| Crystal | Symmetry | Case | Method | Remark | Calculated energy gap [eV] |
|---|---|---|---|---|---|
| Pb3SnSe3Te | Amm2 | -3% biaxial strain in the (001) plane, other dimensions held | WC | - | 0.00 |
| TlVF6 | R-3 | on the lattice of TlCrF6 | HSE | doubtful | 3.04 |
| C10H10O4Te2 | P-1 | - | LDA | - | 2.32 |
| rhombohedral Ag₂TeCl₆ | R3 | R3 chemical order, 33% hetero-pairs | SCAN | doubtful: a label or description may not fit the structure that was computed | 1.14 |
| monoclinic WHfS₂Se₂ | Cm | - | rVV10 | - | 0.00 |
| tetragonal Zn₅RuSc | P4/mmm | +2.4% (001) biaxial strain | LDA | - | 0.00 |
| orthorhombic Al₂Mn₃B₂ | Cmmm | without spin polarization | HISS | - | 0.00 |
| SrMg2Cu2 | I4/mmm | - | HSE | - | 0.00 |
| rhombohedral Zn₂Cd₃Se₂Te₃ | R3m | - | r²SCAN | - | 0.81 |
| Ba2HgAsBi | Cmc21 | - | r²SCAN | - | 0.00 |
| rhombohedral AsCl₃ | R3̄ | - | HSE06+D3 | - | 5.10 |
| orthorhombic Zn₃CdS₃Se | Pmm2 | - | revPBE0 | - | 3.33 |
| tetragonal MgAu₃ | I4/mmm | - | HSE | - | 0.00 |
| orthorhombic NiCsO₂ | Cmcm | FM ordering | GGA-PBEsol | - | 0.00 |
| C6H6N2O2S | P-1 | - | rVV10 | - | 2.59 |
| tetragonal MnCaO₂ | P4/mmm | parallel spins | GGA-PBEsol | - | 0.00 |
| hexagonal In₉Ir₂Ca | P6/mmm | in the unit cell of BaIr₂In₉ | TM | - | 0.00 |
| rhombohedral AlAgBa₂ | R3m | - | r2SCAN+rVV10 | - | 0.00 |
| monoclinic HgZnMg₂Se₄ | Cm | +2% [100] uniaxial strain | rSCAN | - | 1.40 |
| Cs3AuGe4 | Pmmn | +2.4% biaxial strain in the (001) plane | HSE06@PBE | - | 1.31 |
| cubic AuPd₂Mn | Fm3̄m | - | LDA (VWN) | - | 0.00 |
| rhombohedral Pb₄Mg₃S₇ | R3̄m | [11̄00], [0001] shear strain component = +0.75% | HSE | - | 0.42 |
| rhombohedral SnWS₂Se₂ | R3m | P = 1.5 GPa | HSE06+D3(BJ) | doubtful | 0.24 |
| hexagonal Sn₃NiAg₂La₃ | P6̄2m | - | r²SCAN | - | 0.00 |